Computed values

1. Ba2SrZr2SnO9 (P-3m1): mTASK average electron effective mass 0.86 m_0
2. Zr₃Hf₂N₄ (No. 164), +1.5% (0001) biaxial strain: r2SCAN (remark: doubtful: the average over energy may be far from the value at the Fermi level itself, and can even change the other way) N(E) within ~0.2 eV of EF 0.415 states/eV per atom
3. CdZn₄Lu₆Si (No. 65): r2SCAN bulk elastic modulus 75 GPa
4. PTeSe₃ (No. 11), pressurized to 6 GPa: r2SCAN calculated density 6.086 g/cm³, mean distance to the closest neighbouring atom 2.564 Å, ⟨dNN⟩ (P site, 5-fold coordination) 2.445 Å
5. ordered Hf₂Fe₂CoRhAl₀.₅In₁.₅ (No. 42): HSE12s (remark: doubtful) computed E_gap 0.95 eV
6. Mo₇Nb (No. 123), pressurized to 10 GPa: MS0 atomic volume 15.3 A^3/atom
7. MoZr₂Ge₂Si₄ (No. 5), pressurized to 6 GPa: PBEsol+DMFT largest persistent d-electron local moment in the paramagnet 0.031 Bohr magnetons, maximum instantaneous local moment of a d shell 1.728 Bohr magnetons, effective mass enhancement 1.028
8. HfSc₂MgO₆ (No. 187): HSE06 computed E_gap 1.74 eV